Calculations on orthorhombic Ca₃SbP (#59) with r2SCAN+rVV10 yield an electron DOS mass m_de of 0.52 m_0, a 300 K effective density of conduction-band states N_C of 9.3e+18 cm⁻³, an energy separation between the two lowest conduction bands of 0.76 eV, a hole eff. mass of 0.73 m_0, a density of states effective mass of holes of 1.2 m_0 and an effective density of states for holes at T = 300 K of 3.4e+19 cm⁻³. Calculations on monoclinic ScPaSr₂Sb₄ (#10) with r2SCAN+rVV10 shifted to the HSE06 gap yield a refractive index n at 9° from [100] (λ = 589 nm) of 3.21, a refractive index along the b axis at 589 nm of 3.50 and a refractive index at 589 nm nearly normal to the ab plane of 3.36. With r2SCAN+rVV10, we obtain for monoclinic GeTaSe₄ (#12) an interband contribution to ε_2 at 0.5 eV of 17, an interband contribution to ε_2 at 0.75 eV of 8.4, an interband contribution to ε_2 at 1 eV of 13, an interband contribution to ε_2 at 1.25 eV of 20, an interband contribution to ε_2 at 1.5 eV of 13 and an interband contribution to ε_2 at 2 eV of 8.9. With r2SCAN+rVV10, we obtain for monoclinic In₂Cd₃Br₈ (#12) an E above hull of 47 meV atom⁻¹, a cohesive energy (E_coh) of 2.53 eV/atom and a D_calc of 4.67 g/cm³. With r2SCAN, we obtain for tetragonal Al₄Ru₅Ge (#123) (remark: metallic, and in good metals electrons carry most of the heat) a bulk-to-shear modulus ratio of 2.04, a longitudinal sound velocity of 6.56 km s⁻¹, a transverse wave speed c_T of 3.57 km s⁻¹, an average sound velocity of 3.99 km s⁻¹, a T_Debye of 501 K and a κ_L,min of 1.4 W/mK. With r2SCAN, we obtain for monoclinic W₂TbLiO₈ (#13) an electron effective mass m* of 5.30 m_0. With r2SCAN, we obtain for orthorhombic Ni₃AsS (#26) a Drude plasma energy ħΩ_p of 3.12 eV, an rms Fermi velocity ⟨v_F²⟩^(1/2) of 2.63 ×10⁵ m/s, a ρ·λ of 15.2 ×10⁻¹⁶ Ω m², a minimum unscreened plasma frequency of 2.35 eV, an ω_p,max of 4.10 eV and a ρλ along the most favorable axis of 9.59 ×10⁻¹⁶ Ω m². Calculations on monoclinic C₈H₁₂N₆NiO₂S₂ (#14) with r2SCAN+rVV10 shifted to the HSE06 gap yield a long-wavelength index of refraction of 1.64, an optical dielectric constant of 2.71, a refractive index n (λ = 589 nm) of 1.66, a birefringence in the long-wavelength limit of 0.152, a birefringence Δn at 589 nm of 0.162 and a V_d of 47.